{"formula": "SrCu₂Si₂", "sg": "I4/mmm, no. 139", "case": "spin-orbit: if heavy", "xc": "phonons alone in r²SCAN, at 300 K", "electron-phonon resistivity ρ_e-ph at T = 300 K [μΩ·cm]": 10.05, "r2SCAN electron mean free path at 300 K, including any spin-orbit correction [nm]": 12.7}
{"formula": "PdBe₄Al", "sg": "F4̄3m, no. 216", "case": "spin-orbit: if heavy", "xc": "phonons alone in r²SCAN, at 300 K", "electron-phonon resistivity ρ_e-ph at T = 300 K [μΩ·cm]": 9.61, "r2SCAN electron mean free path at 300 K, including any spin-orbit correction [nm]": 15.1}
{"formula": "AlCr2Te4", "sg": "Fd-3m", "xc": "phonons alone in PBEsol, with the spins held in order, at 300 K", "electron-phonon resistivity ρ_e-ph at T = 300 K [μΩ·cm]": 66.93}
{"formula": "Si12BC11", "sg": "P3m1", "case": "spin-orbit: if heavy", "xc": "phonons alone in r²SCAN, at 300 K", "electron-phonon resistivity ρ_e-ph at T = 300 K [μΩ·cm]": 106.60, "r2SCAN electron mean free path at 300 K, including any spin-orbit correction [nm]": 4.1}
{"formula": "HfZr₃N₄", "sg": "P3̄m1, no. 164", "case": "spin-orbit: if heavy", "xc": "the Boltzmann equation for a metal (on r²SCAN's electron-phonon coupling, with PBEsol's spin-orbit correction)", "electron-phonon resistivity ρ_e-ph at T = 300 K [μΩ·cm]": 31.96, "ρ_ph(300 K) along the best-conducting direction (r2SCAN, SOC-corrected where applicable) [μΩ·cm]": 19.22, "r2SCAN electrical resistivity anisotropy ratio (max/min, including any SOC correction)": 2.49, "r2SCAN electron mean free path at 300 K, including any spin-orbit correction [nm]": 21.4, "Drude relaxation time at 300 K (r2SCAN, with any spin-orbit correction) [fs]": 37.3, "electrical resistivity of a square nanowire 8 nm wide at 300 K (r2SCAN, with any SOC correction) [μΩ·cm]": 43.2}
{"formula": "fluorite-type CuAl₂", "case": "spin-orbit: if heavy", "xc": "phonons alone in r²SCAN, at 300 K", "electron-phonon resistivity ρ_e-ph at T = 300 K [μΩ·cm]": 4.08, "r2SCAN electron mean free path at 300 K, including any spin-orbit correction [nm]": 23.8, "expt.": "CuAl2 (I4/mcm): resistivity 6 μΩ cm"}
{"formula": "Zr₅Sn₃B", "sg": "P6₃/mcm, no. 193", "case": "spin-orbit: if heavy", "xc": "the Boltzmann equation for a metal (on r²SCAN's electron-phonon coupling, with PBEsol's spin-orbit correction)", "electron-phonon resistivity ρ_e-ph at T = 300 K [μΩ·cm]": 59.82, "ρ_ph(300 K) along the best-conducting direction (r2SCAN, SOC-corrected where applicable) [μΩ·cm]": 30.07, "r2SCAN electrical resistivity anisotropy ratio (max/min, including any SOC correction)": 3.94, "electron mean free path λ (300 K) [nm]": 4.7, "Drude relaxation time at 300 K (r2SCAN, with any spin-orbit correction) [fs]": 11.5, "electrical resistivity of a square nanowire 8 nm wide at 300 K (r2SCAN, with any SOC correction) [μΩ·cm]": 35.6}
{"formula": "Y₃Pd₇Au₂", "sg": "Cmmm, no. 65", "case": "spin-orbit: if heavy", "xc": "the Boltzmann equation for a metal (on r²SCAN's electron-phonon coupling, with PBEsol's spin-orbit correction)", "electron-phonon resistivity ρ_e-ph at T = 300 K [μΩ·cm]": 6.62, "ρ_ph(300 K) along the best-conducting direction (r2SCAN, SOC-corrected where applicable) [μΩ·cm]": 5.82, "r2SCAN electrical resistivity anisotropy ratio (max/min, including any SOC correction)": 1.25, "r2SCAN electron mean free path at 300 K, including any spin-orbit correction [nm]": 52.0, "Drude relaxation time at 300 K (r2SCAN, with any spin-orbit correction) [fs]": 60.8, "electrical resistivity of a square nanowire 8 nm wide at 300 K (r2SCAN, with any SOC correction) [μΩ·cm]": 23.6}